Relaxed structures from a DFT study of these cases:
- tetrakis(tert-butoxo)hafnium adsorbed on amorphous Al2O3 with 7.2 F per nm²
- the reaction Hf(OtBu)4 → Hf(OtBu)3* + OtBu* (Hf(OtBu)4 = tetrakis(tert-butoxo)hafnium) on amorphous Al2O3 with 7.2 F per nm²

They can include metastable forms and reference structures, such as a clean host or a free molecule. Learned potentials proposed many of the starting structures, and made any amorphous part.

A slab (Al72C16F16H48HfO110), relaxed in r2SCAN+rVV10 with the first 104 atoms held:
263
Lattice="14.9465 0 0 -0.4733 14.8365 0 0 0 35" pbc="T T F"
H 10.179 3.767 6
H 2.469 11.185 6
H 1.038 0.044 6.198
H 8.275 7.462 6.198
H 3.041 3.541 6.731
H 10.277 10.959 6.731
O 0.355 0.411 6.761
O 10.582 3.503 6.828
O 7.592 7.829 6.761
O 2.872 10.921 6.828
H 12.92 3.476 7.071
H 5.21 10.894 7.071
O 3.419 3.941 7.52
O 10.655 11.36 7.52
H 5.532 0.909 7.611
H 12.769 8.327 7.611
O 12.959 4.206 7.703
H 6.51 6.627 7.696
O 5.249 11.624 7.703
H 13.746 14.045 7.696
O 0.908 3.279 7.923
O 9.609 5.759 7.856
O 8.144 10.697 7.923
O 1.899 13.177 7.856
O 2.869 1.349 8.008
O 5.553 1.782 8.013
O 10.106 8.767 8.008
O 12.79 9.2 8.013
O 9.796 0.95 8.106
Al 0.861 1.464 8.097
Al 9.611 2.621 8.104
O 7.967 3.343 8.13
Al 11.228 4.802 8.081
O 2.086 8.368 8.106
Al 8.097 8.882 8.097
Al 1.901 10.039 8.104
O 0.257 10.761 8.13
Al 3.518 12.22 8.081
O 6.422 5.827 8.281
O 13.659 13.245 8.281
Al 8.092 5.105 8.485
Al 0.382 12.523 8.485
Al 4.02 2.601 8.626
O 11.853 6.381 8.639
Al 11.257 10.019 8.626
O 4.143 13.8 8.639
O 14.058 1.818 8.656
O 6.348 9.236 8.656
Al 2.06 4.405 8.78
Al 10.14 7.227 8.85
Al 9.296 11.824 8.78
Al 2.43 14.646 8.85
Al 14.329 3.702 8.858
Al 6.62 11.12 8.858
O 3.364 5.818 9.201
O 10.6 13.236 9.201
Al 6.812 2.434 9.336
O 10.482 3.667 9.326
Al 14.048 9.853 9.336
O 2.772 11.086 9.326
Al 10.332 0.011 9.432
O 1.192 0.202 9.424
Al 2.622 7.429 9.432
O 8.428 7.62 9.424
O 5.396 3.583 9.509
O 0.506 5.039 9.528
Al 5.085 5.312 9.5
O 12.633 11.001 9.509
O 7.743 12.458 9.528
Al 12.322 12.73 9.5
O 2.82 3.28 9.972
O 10.057 10.698 9.972
Al 12.64 7.015 10.114
Al 4.93 14.433 10.114
O 6.635 0.832 10.174
Al 13.199 1.684 10.16
O 8.344 5.219 10.245
O 13.872 8.251 10.174
Al 5.489 9.102 10.16
O 0.634 12.638 10.245
O 11.574 0.961 10.329
O 3.864 8.38 10.329
O 13.266 3.426 10.36
O 5.556 10.844 10.36
O 3.74 0.205 10.503
O 10.977 7.623 10.503
O 8.234 2.634 10.619
O 0.524 10.052 10.619
Al 7.493 6.852 10.739
O 1.411 7.275 10.674
Al -0.216 14.27 10.739
O 8.648 14.694 10.674
Al 9.451 3.925 10.782
Al 1.741 11.344 10.782
O 5.783 6.028 10.955
O 13.02 13.446 10.955
O 13.334 5.786 11.122
O 5.624 13.205 11.122
Al 0.322 5.853 11.183
Al 7.559 13.271 11.183
O 14.385 0.993 11.252
O 6.675 8.411 11.252
Al 7.978 1.094 11.604
Al 0.268 8.512 11.604
Al 2.621 3.566 11.681
Al 12.529 4.332 11.712
Al 9.883 10.971 11.678
Al 4.813 11.75 11.682
O 10.756 4.413 11.876
O 3.032 11.826 11.886
Al 2.882 0.314 12.044
Al 11.044 0.935 12.043
Al 3.325 8.351 12.045
Al 10.103 7.698 12.073
O 1.086 4.449 12.215
O 8.496 6.943 12.247
O 8.331 11.854 12.192
O 0.83 14.344 12.221
O 9.542 1.696 12.515
O 2.725 2.003 12.477
O 1.826 9.136 12.53
O 10.026 9.414 12.482
O -0.03 7.119 12.64
O 11.212 11.708 12.638
O 7.205 14.533 12.648
O 12.351 2.001 12.656
O 3.944 4.27 12.66
Al 5.176 5.67 12.663
O 4.651 9.399 12.676
Al 12.425 13.119 12.68
Al 13.983 1.243 12.904
Al 6.296 8.619 12.919
O 3.685 6.884 12.974
O 10.944 14.315 12.992
O 3.47 14.223 13.11
O 6.652 4.724 13.185
O 11.175 6.819 13.192
O 5.36 1.927 13.285
O 12.67 9.397 13.282
O 13.921 12.203 13.29
O 12.679 4.542 13.54
O 4.98 11.951 13.5
O 6.155 7.043 13.616
O 13.434 14.5 13.59
Al 3.137 12.413 13.695
Al 0.084 13.679 13.74
F 9.158 5.032 13.776
Al 10.909 5.007 13.756
Al 7.74 6.195 13.828
O 14.404 2.56 13.943
Al 3.716 2.83 13.936
Al 11.019 10.298 13.915
Al 7.913 11.29 13.92
F 1.38 12.418 13.922
Al 6.386 3.202 13.984
Al 0.666 3.866 13.963
O 6.699 9.966 13.966
Al 13.667 10.65 14.047
Al 4.864 0.465 14.203
Al 9.401 2.138 14.241
Al 12.136 7.934 14.189
Al 12.507 2.854 14.344
Al 1.697 9.558 14.274
Al 0.176 6.989 14.369
Al 4.795 10.229 14.362
Al 7.442 14.46 14.385
O 7.749 2.343 14.514
O 10.738 3.201 14.486
O 3.047 10.64 14.474
O 0.082 9.853 14.634
O 9.335 10.606 14.635
O 2.068 3.135 14.694
Al 3.421 7.157 14.714
Al 10.679 14.601 14.735
O 0.04 5.27 14.82
O 1.766 7.786 14.836
O 7.28 12.699 14.769
O 9.494 0.383 14.863
O 8.753 7.398 14.927
F 5.022 3.656 15.024
O 13.46 7.163 14.991
F 12.277 11.142 15.022
O 0.98 14.61 15.032
O 5.772 14.579 15.026
O 3.684 1.375 15.086
O 11.02 8.889 15.121
Al 5.439 12.805 15.109
F 12.165 1.154 15.152
F 4.418 8.568 15.178
O 3.619 13.145 15.369
F 7.711 5.397 15.534
Al 13.197 5.437 15.525
Al 9.313 8.986 15.538
Al 1.995 1.464 15.65
O 11.164 5.579 15.59
F 3.765 5.887 15.688
F 11.031 13.325 15.695
F 13.018 3.65 15.861
F 5.327 11.178 15.854
Al 9.354 6.116 16.067
Al 2.092 13.669 16.135
F 0.838 1.958 16.743
H 7.004 3.631 16.79
H 1.064 5.114 16.824
F 1.312 12.388 16.83
H 0.454 7.511 16.922
F 8.493 9.368 16.932
F 2.757 0.207 17.135
F 10.149 7.259 17.17
H 10.917 1.697 17.316
O 13.274 5.758 17.336
H 6.702 5.993 17.432
O 9.319 4.957 17.484
H 13.466 2.067 17.636
H 8.175 2.593 17.617
C 7.46 3.406 17.748
H 0.201 3.922 17.794
C 0.613 4.93 17.795
C 0.04 7.383 17.921
Hf 11.312 5.422 18.061
H 14.177 8.101 18.052
C 14.508 5.962 18.166
C 8.146 4.629 18.334
C 10.885 1.462 18.382
H 6.675 3.069 18.428
C 7.209 5.832 18.382
H 11.117 0.404 18.514
H 1.412 4.965 18.538
H 0.839 7.624 18.627
H 9.872 1.64 18.745
C 13.314 1.943 18.706
O 11.672 3.692 18.747
H 7.752 6.735 18.661
H 11.578 8.951 18.675
H 13.505 0.899 18.958
C 11.901 2.333 19.118
H 6.44 5.659 19.138
H 14.052 2.553 19.228
H 9.195 8.344 19.231
C 14.15 5.78 19.633
O 11.153 6.52 19.604
H 9.303 3.445 19.721
C 8.647 4.311 19.735
C 11.812 8.832 19.735
H 13.73 4.79 19.815
H 12.873 8.605 19.844
H 13.44 6.527 19.974
H 9.19 5.151 20.169
H 0.114 5.876 20.224
H 11.619 9.782 20.236
C 10.948 7.731 20.343
C 9.48 8.13 20.261
H 7.793 4.087 20.375
C 11.742 2.214 20.63
H 8.843 7.339 20.66
H 11.927 1.187 20.949
H 10.739 2.498 20.949
H 9.311 9.03 20.855
H 12.46 2.864 21.134
C 11.345 7.451 21.789
H 12.392 7.151 21.854
H 10.731 6.648 22.198
H 11.204 8.343 22.402

A slab (Al72C16F16H48HfO110), relaxed in r2SCAN+rVV10 with the first 104 atoms held:
263
Lattice="14.9465 0 0 -0.4733 14.8365 0 0 0 35" pbc="T T F"
H 10.179 3.767 6
H 2.469 11.185 6
H 1.038 0.044 6.198
H 8.275 7.462 6.198
H 3.041 3.541 6.731
H 10.277 10.959 6.731
O 0.355 0.411 6.761
O 10.582 3.503 6.828
O 7.592 7.829 6.761
O 2.872 10.921 6.828
H 12.92 3.476 7.071
H 5.21 10.894 7.071
O 3.419 3.941 7.52
O 10.655 11.36 7.52
H 5.532 0.909 7.611
H 12.769 8.327 7.611
O 12.959 4.206 7.703
H 6.51 6.627 7.696
O 5.249 11.624 7.703
H 13.746 14.045 7.696
O 0.908 3.279 7.923
O 9.609 5.759 7.856
O 8.144 10.697 7.923
O 1.899 13.177 7.856
O 2.869 1.349 8.008
O 5.553 1.782 8.013
O 10.106 8.767 8.008
O 12.79 9.2 8.013
O 9.796 0.95 8.106
Al 0.861 1.464 8.097
Al 9.611 2.621 8.104
O 7.967 3.343 8.13
Al 11.228 4.802 8.081
O 2.086 8.368 8.106
Al 8.097 8.882 8.097
Al 1.901 10.039 8.104
O 0.257 10.761 8.13
Al 3.518 12.22 8.081
O 6.422 5.827 8.281
O 13.659 13.245 8.281
Al 8.092 5.105 8.485
Al 0.382 12.523 8.485
Al 4.02 2.601 8.626
O 11.853 6.381 8.639
Al 11.257 10.019 8.626
O 4.143 13.8 8.639
O 14.058 1.818 8.656
O 6.348 9.236 8.656
Al 2.06 4.405 8.78
Al 10.14 7.227 8.85
Al 9.296 11.824 8.78
Al 2.43 14.646 8.85
Al 14.329 3.702 8.858
Al 6.62 11.12 8.858
O 3.364 5.818 9.201
O 10.6 13.236 9.201
Al 6.812 2.434 9.336
O 10.482 3.667 9.326
Al 14.048 9.853 9.336
O 2.772 11.086 9.326
Al 10.332 0.011 9.432
O 1.192 0.202 9.424
Al 2.622 7.429 9.432
O 8.428 7.62 9.424
O 5.396 3.583 9.509
O 0.506 5.039 9.528
Al 5.085 5.312 9.5
O 12.633 11.001 9.509
O 7.743 12.458 9.528
Al 12.322 12.73 9.5
O 2.82 3.28 9.972
O 10.057 10.698 9.972
Al 12.64 7.015 10.114
Al 4.93 14.433 10.114
O 6.635 0.832 10.174
Al 13.199 1.684 10.16
O 8.344 5.219 10.245
O 13.872 8.251 10.174
Al 5.489 9.102 10.16
O 0.634 12.638 10.245
O 11.574 0.961 10.329
O 3.864 8.38 10.329
O 13.266 3.426 10.36
O 5.556 10.844 10.36
O 3.74 0.205 10.503
O 10.977 7.623 10.503
O 8.234 2.634 10.619
O 0.524 10.052 10.619
Al 7.493 6.852 10.739
O 1.411 7.275 10.674
Al -0.216 14.27 10.739
O 8.648 14.694 10.674
Al 9.451 3.925 10.782
Al 1.741 11.344 10.782
O 5.783 6.028 10.955
O 13.02 13.446 10.955
O 13.334 5.786 11.122
O 5.624 13.205 11.122
Al 0.322 5.853 11.183
Al 7.559 13.271 11.183
O 14.385 0.993 11.252
O 6.675 8.411 11.252
Al 7.978 1.094 11.604
Al 0.268 8.512 11.604
Al 2.632 3.573 11.671
Al 12.529 4.337 11.676
Al 9.809 10.946 11.672
Al 4.841 11.762 11.697
O 3.118 11.912 11.794
O 10.752 4.357 11.885
Al 2.865 0.329 12.042
Al 10.085 7.692 12.028
Al 3.319 8.332 12.031
Al 11.073 0.913 12.053
O 1.105 4.459 12.192
O 8.509 6.88 12.232
O 8.285 11.838 12.198
O 0.832 14.32 12.222
O 9.575 1.698 12.514
O 2.657 2.026 12.522
O 1.837 9.096 12.508
O 9.854 9.374 12.463
O 3.976 4.243 12.64
O -0.049 7.123 12.643
O 7.225 14.54 12.647
O 12.41 1.911 12.712
Al 5.164 5.679 12.688
O 4.6 9.415 12.673
O 11.101 11.634 12.674
F 1.007 11.716 12.696
Al 12.341 13.032 12.683
Al 6.238 8.656 12.91
Al 14.084 1.131 12.953
O 3.689 6.878 12.985
O 10.96 14.285 13.002
O 11.109 6.724 13.085
O 3.406 14.266 13.145
O 6.615 4.724 13.342
O 12.428 9.195 13.314
O 13.662 11.975 13.329
O 5.269 1.856 13.429
O 12.695 4.513 13.493
O 4.962 11.982 13.506
Al 0.08 13.179 13.473
O 6.174 7.062 13.578
Al 2.952 12.509 13.641
O 13.558 14.334 13.56
Al 10.829 4.947 13.685
Al 7.75 6.194 13.743
O 14.46 2.557 13.934
Al 3.717 2.794 13.91
Al 0.685 3.923 13.913
F 9.061 4.919 13.879
O 6.635 9.99 13.946
Al 10.827 10.127 13.941
Al 7.883 11.263 13.941
Al 13.461 10.412 14.042
Al 6.344 3.133 14.051
Al 9.427 2.138 14.245
Al 1.636 9.618 14.19
Al 12.549 2.79 14.342
Al 11.954 7.738 14.278
Al 4.721 10.313 14.337
Al 4.735 0.343 14.422
Al 0.151 7.167 14.391
O 2.933 10.768 14.441
Al 7.461 14.49 14.383
O 7.762 2.313 14.479
O 10.787 3.196 14.483
O -0.059 9.558 14.452
O 0.039 5.339 14.745
Al 3.418 7.222 14.719
O 9.215 10.47 14.713
O 1.366 13.083 14.681
Al 10.7 14.581 14.742
O 2.135 3.393 14.76
O 7.321 12.716 14.762
O 9.534 0.393 14.869
O 1.78 7.852 14.864
O 5.828 14.617 15.049
F 4.982 3.629 15.076
Al 13.167 5.38 15.092
O 8.603 7.083 15.075
O 13.427 7.156 15.054
O 10.763 8.666 15.114
F 12.093 10.875 15.07
Al 5.504 12.816 15.085
F 12.218 1.122 15.185
O 3.54 1.386 15.189
F 4.368 8.664 15.151
O 11.317 5.738 15.341
O 3.79 13.301 15.396
F 11.063 13.263 15.641
F 3.877 5.968 15.668
Al 9.088 8.804 15.669
F 13.072 3.755 15.842
F 5.294 11.196 15.84
Al 2.196 2.112 16.009
F 0.757 1.161 16.147
Al 9.765 6.172 16.152
Al 2.236 13.147 16.214
H 13.397 12.436 16.306
H 1.891 4.955 16.749
F 9.071 4.794 16.755
F 7.946 9.292 16.767
H -0.113 11.576 16.952
H 4.226 4.113 17.136
C 13.795 11.851 17.138
F 9.906 7.487 17.216
H 13.202 10.94 17.23
F 2.109 11.832 17.215
F 2.029 14.535 17.209
H 12.046 2.308 17.679
O 2.18 2.455 17.724
C 1.657 4.812 17.804
H 0.603 4.55 17.914
H 11.763 13.504 17.91
C 4.001 3.972 18.191
O 14.371 13.905 18.185
H 1.837 5.759 18.318
Hf 0.839 0.722 18.413
C 2.521 3.715 18.41
C 13.694 12.679 18.411
H 13.263 4.299 18.494
H 11.996 0.818 18.639
H 4.59 3.138 18.576
C 11.99 1.906 18.692
H 4.306 4.881 18.713
C 12.236 12.978 18.737
O 14.377 1.932 18.911
H 11.685 12.052 18.909
H 4.348 0.026 19.127
H 11.049 2.233 19.139
H 0.449 11.728 19.333
C 13.18 2.4 19.511
C 13.199 3.926 19.518
C 14.355 11.946 19.569
H 12.173 13.59 19.639
H 13.835 11.006 19.766
H 2.502 12.821 19.775
C 2.215 3.571 19.89
O 1.88 0.388 19.98
H 12.286 4.319 19.968
H 1.168 3.313 20.051
H 14.052 4.305 20.083
C 4.274 0.369 20.161
H 4.354 1.456 20.17
H 2.832 2.802 20.345
H 2.42 4.521 20.386
H 14.316 12.558 20.472
H 4.645 14.799 20.721
C 2.443 13.216 20.791
C 2.482 14.739 20.774
H 13.129 0.767 20.923
C 13.125 1.859 20.937
H 1.519 12.862 21.246
H 3.284 12.823 21.366
H 12.224 2.198 21.452
H 13.998 2.197 21.499
C 2.782 0.452 22.186
H 2.803 1.543 22.184
H 1.824 0.128 22.596
H 3.579 0.093 22.84

A slab (Al72C16F16H48HfO110), relaxed in r2SCAN+rVV10 with the first 104 atoms held:
263
Lattice="14.9465 0 0 -0.4733 14.8365 0 0 0 35" pbc="T T F"
H 10.179 3.767 6
H 2.469 11.185 6
H 1.038 0.044 6.198
H 8.275 7.462 6.198
H 3.041 3.541 6.731
H 10.277 10.959 6.731
O 0.355 0.411 6.761
O 10.582 3.503 6.828
O 7.592 7.829 6.761
O 2.872 10.921 6.828
H 12.92 3.476 7.071
H 5.21 10.894 7.071
O 3.419 3.941 7.52
O 10.655 11.36 7.52
H 5.532 0.909 7.611
H 12.769 8.327 7.611
O 12.959 4.206 7.703
H 6.51 6.627 7.696
O 5.249 11.624 7.703
H 13.746 14.045 7.696
O 0.908 3.279 7.923
O 9.609 5.759 7.856
O 8.144 10.697 7.923
O 1.899 13.177 7.856
O 2.869 1.349 8.008
O 5.553 1.782 8.013
O 10.106 8.767 8.008
O 12.79 9.2 8.013
O 9.796 0.95 8.106
Al 0.861 1.464 8.097
Al 9.611 2.621 8.104
O 7.967 3.343 8.13
Al 11.228 4.802 8.081
O 2.086 8.368 8.106
Al 8.097 8.882 8.097
Al 1.901 10.039 8.104
O 0.257 10.761 8.13
Al 3.518 12.22 8.081
O 6.422 5.827 8.281
O 13.659 13.245 8.281
Al 8.092 5.105 8.485
Al 0.382 12.523 8.485
Al 4.02 2.601 8.626
O 11.853 6.381 8.639
Al 11.257 10.019 8.626
O 4.143 13.8 8.639
O 14.058 1.818 8.656
O 6.348 9.236 8.656
Al 2.06 4.405 8.78
Al 10.14 7.227 8.85
Al 9.296 11.824 8.78
Al 2.43 14.646 8.85
Al 14.329 3.702 8.858
Al 6.62 11.12 8.858
O 3.364 5.818 9.201
O 10.6 13.236 9.201
Al 6.812 2.434 9.336
O 10.482 3.667 9.326
Al 14.048 9.853 9.336
O 2.772 11.086 9.326
Al 10.332 0.011 9.432
O 1.192 0.202 9.424
Al 2.622 7.429 9.432
O 8.428 7.62 9.424
O 5.396 3.583 9.509
O 0.506 5.039 9.528
Al 5.085 5.312 9.5
O 12.633 11.001 9.509
O 7.743 12.458 9.528
Al 12.322 12.73 9.5
O 2.82 3.28 9.972
O 10.057 10.698 9.972
Al 12.64 7.015 10.114
Al 4.93 14.433 10.114
O 6.635 0.832 10.174
Al 13.199 1.684 10.16
O 8.344 5.219 10.245
O 13.872 8.251 10.174
Al 5.489 9.102 10.16
O 0.634 12.638 10.245
O 11.574 0.961 10.329
O 3.864 8.38 10.329
O 13.266 3.426 10.36
O 5.556 10.844 10.36
O 3.74 0.205 10.503
O 10.977 7.623 10.503
O 8.234 2.634 10.619
O 0.524 10.052 10.619
Al 7.493 6.852 10.739
O 1.411 7.275 10.674
Al -0.216 14.27 10.739
O 8.648 14.694 10.674
Al 9.451 3.925 10.782
Al 1.741 11.344 10.782
O 5.783 6.028 10.955
O 13.02 13.446 10.955
O 13.334 5.786 11.122
O 5.624 13.205 11.122
Al 0.322 5.853 11.183
Al 7.559 13.271 11.183
O 14.385 0.993 11.252
O 6.675 8.411 11.252
Al 7.978 1.094 11.604
Al 0.268 8.512 11.604
Al 2.607 3.581 11.662
Al 12.52 4.328 11.688
Al 9.879 10.987 11.683
Al 4.816 11.752 11.686
O 10.735 4.422 11.879
O 3.045 11.844 11.864
Al 11.051 0.912 12.038
Al 10.102 7.729 12.041
Al 3.324 8.371 12.043
Al 2.864 0.338 12.062
O 1.109 4.45 12.232
O 8.521 6.909 12.233
O 8.339 11.865 12.198
O 0.806 14.374 12.218
O 9.568 1.709 12.477
O 2.698 2.044 12.49
O 1.826 9.138 12.531
O 9.956 9.419 12.474
O -0.028 7.12 12.647
O 7.194 14.542 12.637
O 12.336 1.994 12.663
O 3.942 4.276 12.674
Al 5.167 5.708 12.707
O 4.641 9.425 12.659
O 11.199 11.684 12.67
Al 12.422 13.107 12.703
Al 13.989 1.234 12.904
Al 6.28 8.676 12.903
O 3.697 6.908 12.987
O 10.926 14.304 13.002
O 11.16 6.809 13.107
O 3.385 14.284 13.178
O 12.583 9.346 13.326
O 6.551 4.729 13.445
O 13.867 12.183 13.357
O 12.652 4.553 13.502
O 4.986 11.967 13.487
O 6.19 7.085 13.571
O 13.42 14.498 13.591
Al 10.821 5.011 13.686
Al 3.109 12.45 13.689
O 5.028 1.836 13.796
Al 7.76 6.236 13.764
F 1.347 12.371 13.76
Al 0.101 13.692 13.787
O 14.357 2.617 13.872
Al 3.617 2.926 13.934
F 9.041 4.965 13.885
O 6.691 10.004 13.939
Al 7.931 11.299 13.946
Al 0.7 3.806 14
Al 10.945 10.235 13.952
Al 13.601 10.611 14.064
Al 9.375 2.158 14.187
O 7.671 2.253 14.245
Al 6.224 3.144 14.184
Al 12.078 7.867 14.223
Al 1.684 9.608 14.269
Al 12.482 2.827 14.354
Al 0.213 7.046 14.385
Al 4.795 10.279 14.355
Al 7.394 14.519 14.379
O 10.713 3.236 14.464
O 3.045 10.667 14.462
Al 4.587 0.254 14.636
O 0.026 9.744 14.554
Al 3.456 7.239 14.727
O 9.303 10.551 14.694
O 7.304 12.735 14.748
Al 10.641 14.61 14.738
O 2.078 3.006 14.794
O 0.054 5.274 14.752
O 9.469 0.434 14.857
O 1.796 7.821 14.868
O 8.661 7.174 15.036
O 13.483 7.152 15.02
O 0.983 14.614 15.026
Al 13.148 5.386 15.093
O 10.884 8.767 15.096
F 12.218 11.042 15.085
Al 5.482 12.805 15.107
O 5.773 14.589 15.105
F 12.125 1.178 15.172
F 4.854 3.709 15.187
F 4.464 8.627 15.164
O 3.681 13.213 15.286
O 11.309 5.75 15.361
F 3.934 5.987 15.662
Al 9.195 8.885 15.658
F 10.989 13.332 15.696
F 12.999 3.78 15.847
F 5.337 11.194 15.849
O 3.509 0.809 15.972
Al 1.731 1.492 16.072
Al 9.79 6.264 16.138
F 0.141 2.023 16.305
Al 2.181 13.796 16.288
H 2.134 4.885 16.438
F 1.472 12.266 16.442
H 7.149 1.898 16.501
H 13.625 14.711 16.609
F 8.006 9.391 16.705
H 14.268 13.048 16.711
F 9.009 4.956 16.789
H 0.62 4.283 17.145
F 9.939 7.63 17.154
C 13.919 13.908 17.283
C 7.42 2.359 17.449
C 1.591 4.727 17.364
O 1.697 0.058 17.52
H 8.504 2.486 17.483
H 6.969 3.352 17.515
H 6.785 14.467 17.499
O 2.534 2.512 17.641
H 4.34 4.417 17.636
H 13.04 13.594 17.849
F 3.412 13.782 17.77
H 1.439 5.695 17.85
Hf 3.657 0.926 18.33
C 2.369 3.813 18.288
C 0.036 14.387 18.264
O 5.512 1.362 18.43
C 7.515 0.068 18.465
H 14.579 1.508 18.466
H 8.603 0.098 18.556
C 6.917 1.468 18.572
C 3.766 4.358 18.561
H 0.861 12.403 18.565
H 3.707 5.356 18.999
C 14.908 0.689 19.104
C 0.505 13.245 19.156
H 6.645 14.258 19.25
H 4.297 3.715 19.27
H 0.561 3.372 19.394
C 1.592 3.665 19.59
H 14.054 0.327 19.68
H 0.716 1.046 19.801
H -0.332 12.91 19.773
H 1.303 13.583 19.817
C 7.24 2.084 19.928
H 8.317 2.235 20.029
H 6.748 3.053 20.03
H 1.584 4.624 20.113
O 3.228 0.815 20.193
H 2.05 2.922 20.241
H 6.909 1.431 20.736
H 4.84 14.467 21.286
H 3.43 13.398 21.371
C 3.442 0.66 21.593
H 5.014 2.143 21.594
C 3.887 14.296 21.791
H 1.143 14.365 21.898
H 3.418 2.787 22.004
H 1.43 1.278 22.094
C 4.088 1.934 22.128
C 2.096 0.432 22.274
H 4.083 14.124 22.851
H 4.315 1.831 23.191
H 2.232 0.328 23.352

A slab (Al72F16H12O106), relaxed in r2SCAN+rVV10 with the first 104 atoms held:
206
Lattice="14.9465 0 0 -0.4733 14.8365 0 0 0 35" pbc="T T F"
H 10.179 3.767 6
H 2.469 11.185 6
H 1.038 0.044 6.198
H 8.275 7.462 6.198
H 3.041 3.541 6.731
H 10.277 10.959 6.731
O 0.355 0.411 6.761
O 10.582 3.503 6.828
O 7.592 7.829 6.761
O 2.872 10.921 6.828
H 12.92 3.476 7.071
H 5.21 10.894 7.071
O 3.419 3.941 7.52
O 10.655 11.36 7.52
H 5.532 0.909 7.611
H 12.769 8.327 7.611
O 12.959 4.206 7.703
H 6.51 6.627 7.696
O 5.249 11.624 7.703
H 13.746 14.045 7.696
O 0.908 3.279 7.923
O 9.609 5.759 7.856
O 8.144 10.697 7.923
O 1.899 13.177 7.856
O 2.869 1.349 8.008
O 5.553 1.782 8.013
O 10.106 8.767 8.008
O 12.79 9.2 8.013
O 9.796 0.95 8.106
Al 0.861 1.464 8.097
Al 9.611 2.621 8.104
O 7.967 3.343 8.13
Al 11.228 4.802 8.081
O 2.086 8.368 8.106
Al 8.097 8.882 8.097
Al 1.901 10.039 8.104
O 0.257 10.761 8.13
Al 3.518 12.22 8.081
O 6.422 5.827 8.281
O 13.659 13.245 8.281
Al 8.092 5.105 8.485
Al 0.382 12.523 8.485
Al 4.02 2.601 8.626
O 11.853 6.381 8.639
Al 11.257 10.019 8.626
O 4.143 13.8 8.639
O 14.058 1.818 8.656
O 6.348 9.236 8.656
Al 2.06 4.405 8.78
Al 10.14 7.227 8.85
Al 9.296 11.824 8.78
Al 2.43 14.646 8.85
Al 14.329 3.702 8.858
Al 6.62 11.12 8.858
O 3.364 5.818 9.201
O 10.6 13.236 9.201
Al 6.812 2.434 9.336
O 10.482 3.667 9.326
Al 14.048 9.853 9.336
O 2.772 11.086 9.326
Al 10.332 0.011 9.432
O 1.192 0.202 9.424
Al 2.622 7.429 9.432
O 8.428 7.62 9.424
O 5.396 3.583 9.509
O 0.506 5.039 9.528
Al 5.085 5.312 9.5
O 12.633 11.001 9.509
O 7.743 12.458 9.528
Al 12.322 12.73 9.5
O 2.82 3.28 9.972
O 10.057 10.698 9.972
Al 12.64 7.015 10.114
Al 4.93 14.433 10.114
O 6.635 0.832 10.174
Al 13.199 1.684 10.16
O 8.344 5.219 10.245
O 13.872 8.251 10.174
Al 5.489 9.102 10.16
O 0.634 12.638 10.245
O 11.574 0.961 10.329
O 3.864 8.38 10.329
O 13.266 3.426 10.36
O 5.556 10.844 10.36
O 3.74 0.205 10.503
O 10.977 7.623 10.503
O 8.234 2.634 10.619
O 0.524 10.052 10.619
Al 7.493 6.852 10.739
O 1.411 7.275 10.674
Al -0.216 14.27 10.739
O 8.648 14.694 10.674
Al 9.451 3.925 10.782
Al 1.741 11.344 10.782
O 5.783 6.028 10.955
O 13.02 13.446 10.955
O 13.334 5.786 11.122
O 5.624 13.205 11.122
Al 0.322 5.853 11.183
Al 7.559 13.271 11.183
O 14.385 0.993 11.252
O 6.675 8.411 11.252
Al 7.978 1.094 11.604
Al 0.268 8.512 11.604
Al 2.573 3.524 11.68
Al 12.547 4.341 11.706
Al 9.873 10.992 11.67
Al 4.822 11.756 11.677
O 10.823 4.514 11.815
O 3.046 11.772 11.887
Al 2.863 0.278 12.036
Al 11.032 0.929 12.034
Al 10.119 7.745 12.041
Al 3.357 8.333 12.056
O 1.047 4.42 12.21
O 8.561 6.906 12.2
O 8.338 11.849 12.209
O 0.813 14.311 12.223
O 9.541 1.675 12.514
O 2.637 1.957 12.473
O 1.856 9.113 12.528
O 9.964 9.445 12.521
F 8.651 4.247 12.589
O 11.209 11.697 12.634
O 7.2 14.53 12.645
O 12.312 2.025 12.664
O 3.856 4.22 12.689
Al 5.094 5.61 12.683
O -0.01 7.117 12.653
O 4.702 9.326 12.715
Al 12.413 13.127 12.684
Al 13.948 1.255 12.908
O 3.724 6.869 13.006
Al 6.362 8.532 12.95
O 10.939 14.316 12.986
O 3.422 14.144 13.085
O 11.17 6.892 13.155
O 5.22 1.788 13.327
O 6.403 4.545 13.308
O 12.629 9.362 13.313
O 13.894 12.187 13.296
Al 7.79 5.706 13.37
O 12.649 4.588 13.535
O 6.339 6.895 13.536
O 5.001 11.916 13.496
O 13.42 14.502 13.583
Al 10.717 5.097 13.682
Al 3.131 12.365 13.688
Al 0.06 13.643 13.736
Al 11.029 10.27 13.883
Al 7.942 11.279 13.941
F 1.369 12.359 13.885
O 14.334 2.585 13.952
Al 3.613 2.719 13.96
Al 0.652 3.833 13.964
O 6.758 9.918 13.983
Al 13.657 10.624 14.042
Al 6.241 3.004 14.069
Al 9.347 2.193 14.2
Al 4.748 0.323 14.279
Al 12.14 7.88 14.272
Al 1.724 9.551 14.267
Al 12.432 2.894 14.354
Al 0.255 7.012 14.384
Al 4.837 10.197 14.35
Al 7.421 14.508 14.39
O 7.676 2.22 14.522
O 10.649 3.334 14.454
O 3.084 10.611 14.482
O 9.085 5.618 14.55
O 0.087 9.804 14.561
O 1.998 3.054 14.725
Al 10.653 14.629 14.727
O 0.065 5.271 14.791
Al 3.468 7.148 14.752
O 9.381 10.676 14.759
O 7.296 12.704 14.76
O 9.485 0.419 14.855
O 1.826 7.793 14.868
O 13.563 7.196 15.032
F 12.27 11.124 15.021
O 5.749 14.549 15.038
O 3.556 1.253 15.115
F 4.901 3.467 15.119
Al 13.172 5.415 15.131
Al 5.465 12.778 15.103
O 0.914 14.519 15.064
F 12.081 1.234 15.152
F 4.506 8.531 15.19
O 11.057 8.893 15.191
O 3.622 13.157 15.345
O 11.441 5.89 15.446
Al 1.885 1.385 15.705
F 3.851 5.843 15.653
F 11.057 13.343 15.652
F 5.355 11.156 15.85
F 12.983 3.785 15.861
Al 9.805 6.138 16.047
Al 9.656 9.448 16.033
Al 2.064 13.604 16.144
F 9.02 7.775 16.182
F 0.694 1.893 16.741
F 1.365 12.241 16.762
F 2.652 0.12 17.182
F 9.428 5.461 17.491
F 9.465 10.027 17.55
